Simulation summary

Formula & System & Functional & Remark & Electric quadrupole interaction constant C_Q(⁶⁷Zn) [MHz] & Quadrupole asymmetry parameter η \\
\hline
amorphous InGaZnO₄ with a low mass density of 4.75 g cm⁻³ & Zn atom (neighbours O at 1.89, 1.90 and 1.97 Å; H at 1.84 Å; nearest metal Zn at 2.80 Å; 1.84 Å from the defect) at an O vacancy holding two H (charge +2; as one H on metal and a hydroxyl; the missing O was bonded to 1 In and 3 Zn; nearest metals Zn at 1.9 Å, In at 1.9 Å, Zn at 2.0 Å, Zn at 3.1 Å and Zn at 3.2 Å) & r2SCAN meta-GGA & such values missed their lab check; a learned potential made the glass & 30.4 & 0.43 \\